Computed values

Crystal  Symmetry  Case  Theory  Remark  Result
amorphous mixed oxide of indium, gallium and zinc in the atomic proportions 3:1:2  -  In atom (bonded to 6 O at 2.14 to 2.45 Å), pristine, quenched model 2  LAK on r2SCAN geometries  such values missed their lab check, which had only other elements; a learned potential made the glass  quadrupole coupling constant C_Q of ¹¹⁵In 218 MHz
pair of bare Cu(111) and, as its reference, amorphous Ta₂O₅ with 4.7 OH/nm²  -  initial uptake of HfCl4 after the inhibitor butylphosphonic acid (100 Pa; a full layer wherever it stays), under 10 Pa of precursor  transition-state theory on r2SCAN+rVV10 (no better than guessing on published processes)  this method missed its lab check on sticking probabilities; first steps on ideal surfaces, not a film's selectivity; one patch of a glass that a learned potential made; the limits are for a further step that takes 1 s or no time; the slab has a lower form; this approach missed its lab check on selectivity; uptake on Cu(111) is rough; uptake on Ta2O5 may be too low  lower limit of log10 of the uptake-rate ratio Cu(111)/Ta₂O₅ at 150 °C -6.5; lower limit of log10 of the uptake-rate ratio Cu(111)/Ta₂O₅ at 250 °C -7.5; lower limit of log10 of the uptake-rate ratio Cu(111)/Ta₂O₅ at 350 °C -8.2; upper bound on log10 of the uptake-rate ratio, Cu(111) to Ta₂O₅, at 150 °C 0.3; upper bound on log10 of the uptake-rate ratio, Cu(111) to Ta₂O₅, at 250 °C 0.5; upper bound on log10 of the uptake-rate ratio, Cu(111) to Ta₂O₅, at 350 °C 0.7
aqueous-phase reaction between HF and S(GeH₃)(GeH₂OH) forming GeH₂F(OH) and SH(GeH₃)  -  non-ionized species at 1 mol·L⁻¹ in pure water, solvent not modeled explicitly  ωB97M-V/SMD//B3LYP-D4  checked against only a few measurements; the continuum hydrates HF too weakly  G(products) − G(reactants) at 25 °C -23.8 kJ mol⁻¹; ΔE_rxn (electronic) -11.6 kJ mol⁻¹
a single Ru adatom on one layer of pseudomorphic Mo on Ru(0001)  -  -  transition-state theory on RPBE with r2SCAN+rVV10's prefactor  not checked against measurements; the added element's arrangement is assumed  hop frequency per pathway in the easiest direction at 25 °C 180000 s⁻¹; hop frequency per pathway in the easiest direction at 100 °C 5.1e+06 s⁻¹; hop frequency per pathway in the easiest direction at 250 °C 2.3e+08 s⁻¹; hop frequency per pathway in the easiest direction at 400 °C 1.8e+09 s⁻¹
gas-phase ion-pair formation e⁻ + Rh(MeCp)(C2H4)2 → Rh(C2H4)2⁺ + MeCp⁻ + e⁻  -  -  B2GP-PLYP-D3(BJ)//ωB97X-D3(BJ)  not checked against measurements; a ground state's spin is unsure  thermodynamic threshold energy at 0 K 9.03 eV
gaseous MoCl3(NEt2)  -  name: trichloro(diethylamido)molybdenum  binary-encounter-Bethe (BEB) theory on Hartree-Fock orbitals with an ωB97M-V threshold  not checked against measurements; Hartree-Fock's electronic state may differ from DFT's  maximum total electron-impact ionization cross section 25.1 Å²; electron impact energy at maximum σ_ion 76 eV
SrNi₃Ge₂  P6₃/mmc  after r2SCAN structural relaxation  r2SCAN with spin–orbit coupling  -  v_F (Fermi-surface average) 6.29 ×10⁵ m/s
V_O–F complex near the a-Al₂O₃/a-In₃GaZn₂O₈ interface  -  2.6 angstroms inside the In₃GaZn₂O₈ (amorphous) from interface 1  r2SCAN meta-GGA  one site in one model; the defect moves or rebonds away from this site; a lower structure may be missing; not checked against measurements  energy of reaction for passivation, atoms referenced to F₂ molecules, Fermi energy at midgap of a-In₃GaZn₂O₈ (negative = exothermic) -3.96 eV; passivation reaction energy at the midgap Fermi level of amorphous In₃GaZn₂O₈, HF consumed and 1/2 H₂ formed (negative if exothermic) -1.15 eV
interstitial N in a heterostructure of monoclinic HfO₂(010) between TiN(001) electrodes  -  d = 2.1 Å from the electrode's outermost plane, interface 1, 9.4×10¹³ cm^-2  DFT (PBEsol)  one site in one model; the defect moves or rebonds away from this site; includes a wider rearrangement of the stack; only its sign was checked against measurements  Δφ_bn (positive if EWF rises) 0.47 eV
Dy-doped polar orthorhombic Hf₀.₅Zr₀.₅O₂ (Pca2₁) with Dy on 18.8% of cation sites and charge-compensating vacancies on 4.69% of O sites  -  no applied stress, random alloy modelled by one Hf₁₃Zr₁₃Dy₆O₆₁ SQS, single-domain, axis convention: 1 the longest axis, 3 parallel to P on the fluorite-referenced branch  r2SCAN meta-GGA  not checked against measurements; the polar phase is strongly distorted; a more distorted form of the stress-free polar phase is lower; uncertain, as one strain is very soft; functionals disagree widely  piezoelectric strain coefficient d33 -0.5 pm/V
amorphous InGaZnO4 of low density (5.53 g/cm³)  -  H atom (of a hydroxyl; nearest O at 0.990 and 1.66 Å; its O has Zn at 2.01 Å (which has 4 O), Ga at 2.09 Å (5 O), In at 2.25 Å (6 O)) at interstitial H (charge -1; as a hydroxyl; nearest metals Zn at 2.4 Å, Ga at 2.4 Å, Ga at 2.5 Å, Ga at 2.6 Å and In at 2.7 Å)  r2SCAN meta-GGA  such values missed their lab check, which had only other elements; a learned potential made the glass; metals trap two of the electrons, and in HSE06 such forms are almost never as stable as charge +1; includes a lasting rearrangement of the glass  nuclear quadrupole coupling constant C_Q of ²H 0.208 MHz; asymmetry parameter of the nuclear quadrupole interaction 0.05
gas-phase dissociative ionization e⁻ + CoCp(N2) → CoCp + N2⁺ + 2 e⁻  -  -  r2SCAN-D4//ωB97X-D3(BJ)  not checked against measurements  thermodynamic threshold energy at 0 K 17.14 eV